Computed values

| formula | space group | case | functional | remark | energy difference ΔE with respect to the unstrained lattice [meV per atom] | uniaxial normal stress (compression negative) [GPa] |
|---|---|---|---|---|---|---|
| Si5C | P-6m2 | -3% uniaxial strain along [1-100], other dimensions held | MEAM (force field) | - | 11.90 | -7.654 |
| SiO2 | C2221 | +4.5% uniaxial strain along [001] | PET-MAD-S 1.6 (machine-learned potential) | doubtful: the cell's symmetry or starting geometry may have kept it from a lower structure | 4.706 | 0.556 |